Computed values

A (11-20) slab of CdZnSSe in #160 (8.0 Å film) was studied in r²SCAN, where its ionization energy equals 6.11 eV.

Within PBEsol, the (110) surface of Si3C in Imm2 (12.9 Å film) is found to have a work function of 4.55 eV.

Within PW91, a (110) slab of WMoGeSi<sub>3</sub> in #99 (9.1 Å film) is found to have a density of states within about 0.2 eV of the Fermi level of 0.476 states/eV per atom.

Within PBEsol, a (010) slab of β-AuSe in #12 (3.8 Å film) is found to have a mean distance to the nearest neighbour of 2.420 Å, a distance between the film's outermost nuclei of 2.920 Å and a shortest distance between two atoms of 2.406 Å.

A (110) slab of Cs<sub>2</sub>TiCl<sub>4</sub>Br<sub>2</sub> in #44 (18.0 Å film) was studied in PBE, where its ionization energy equals 6.07 eV.

Within HSE06, BaSrTi<sub>2</sub>O<sub>6</sub> in #225 is found to have a calculated band gap of 3.12 eV. As measured, Ba0.5Sr0.5TiO3 (alloy, Pm-3m) has an optical gap of 3.05 eV (film, spin-coated at 5500 rpm on Si, annealed at 850 C, Tauc plot from reflectance).

A 2D sheet of Sb<sub>2</sub>Se<sub>3</sub> in #62 (1 layer) was studied in PBEsol+D3, where its calculated smallest direct gap equals 0.834 eV. Experiment gives bulk Sb2Se3 (orthorhombic, Pnma) a smallest direct gap of 1.17 eV (298 K).

Within vdW-DF2, a substitutional fluorine impurity at the hydrogen site in δ-TiH<sub>2</sub> in #225 (1 in 16) is found to have a density of states within about 0.4 eV of the Fermi level of 0.585 states/eV per atom.

A substitutional molybdenum impurity at the titanium site in ZrTi<sub>4</sub>N<sub>5</sub> in #87 (1 in 16) was studied in PBEsol, where its density of states within about 0.4 eV of the Fermi level equals 0.413 states/eV per atom.

Within r2SCAN+D3(BJ), a 2D sheet of Hf<sub>2</sub>SnS<sub>6</sub> in #12 (2 layers) is found to have a mean electron effective mass of 0.46 m_e.

A neutral vacancy on the titanium sublattice in TiTaNbC<sub>3</sub> in #156 (24-atom cell) was studied in PBE, where its density of states within about 0.4 eV of the Fermi level equals 0.273 states/eV per atom.

Within PBEsol, the (001) surface of Rh3Te4 in C2/m (5.9 Å film) is found to have a calculated band gap of 0.00 eV. Experimentally, bulk Rh3Te4 (Cr3S4 type, C2/m) has a band gap of 0 eV (metallic, no gap).